DFT results

Mg5S3SeTe in R3m | MACE-MPA-0 (machine-learned potential) | lowest Γ-point phonon frequency excluding acoustic modes (imaginary reported as negative): 31.23 cm-1
Sr2Mg2HfScPt4 in C222 | MACE-MPA-0 (machine-learned potential) | bulk elastic modulus: 69 GPa
SrScZn4 in Pmmm, cell parameters taken from CaScZn4 | hybrid DFT (HSE06) | D(E) averaged from about 0.2 eV below to about 0.2 eV above E_F: 0.457 states/eV per atom
CuSnBi in P63mc, at 2 GPa | DFT (r2SCAN) (remark: without LO-TO splitting) | ω_max(Γ): 178 cm-1